Simulation summary

When monoclinic Na₂Ag₂CaBr₆ (space group C2/m) is calculated with r2SCAN+rVV10, the formation energy is -1.42 eV atom⁻¹.
When AgNiSe2 (space group R-3m) is calculated with DFT-r2SCAN, the formation energy is -0.22 eV atom⁻¹.
When rhombohedral Ni₃Cr₂Ti(PO₄)₆ (space group R3) is calculated with r2SCAN+U, the formation energy is -2.20 eV atom⁻¹.
When AgAu2 (space group I4/mmm) is calculated with DFT-r2SCAN, the formation energy is -0.06 eV atom⁻¹.
When monoclinic WMo₅ (space group C2/m) is calculated with DFT-r2SCAN, the formation energy is 0.00 eV atom⁻¹.
When Sr3Mn2O6 (space group R-3c) is calculated with r2SCAN+U, the formation energy is -2.70 eV atom⁻¹.
When Y2NiRh4As3 (space group P-4m2) is calculated with DFT-r2SCAN, the formation energy is -0.90 eV atom⁻¹.
When orthorhombic Hf₃PdPt₂ZnIn₂ (space group Amm2) is calculated with DFT-r2SCAN, the formation energy is -0.81 eV atom⁻¹.